We ran B3LYP-D4/C-PCM on the fifth intermediate in the aqueous cleavage of the Si-N bond of Si(NH2)3-N(SiH3)2 (a cluster model of silicon nitride) by H2SO4 (3 further explicit waters, etchant at 1 mol/L, its parts already together, associative path; at this point: adduct) and found that its distance between the central Si and the leaving N is 2.023 angstrom.
We ran r2SCAN+rVV10//rev-vdW-DF2 on N2/TiSi(210) (Si termination, lattice parameters b < c < a) (remark: the same calculation in rev-vdW-DF2 missed its lab check) and found that its ΔE_ads (negative for stable adsorption) is -0.68 eV and its formation energy relative to NH3(g) and H2(g) is 1.31 eV.
When an O atom (bonded to 1 In, 1 Ga and 1 Zn; 2.86 Å from the defect) at an O vacancy holding one H (charge -1; as H on metal; the missing O was bonded to 1 In and 2 Ga; nearest metals Ga at 1.6 Å, In at 2.1 Å, Ga at 2.5 Å, Zn at 3.4 Å and In at 3.5 Å) in low-density amorphous InGaZnO4 (5.53 g/cm³) is calculated with HSE06 on r2SCAN geometries (remark: such values missed their lab check; a learned potential made the glass; metals trap two of the electrons, and in HSE06 such forms are almost never as stable as charge +1; includes a lasting rearrangement of the glass), the C_Q(¹⁷O) is 5.44 MHz.
When beryllium- and germanium-codoped wurtzite AlN, with 16.7% and 16.7% of cation sites occupied, respectively (relaxed lattice parameters and positions (zero stress), one Al32Be8Ge8N48 SQS, no configurational averaging) is calculated with LDA, the longitudinal acoustic velocity along c (open circuit) is 10.20 km/s.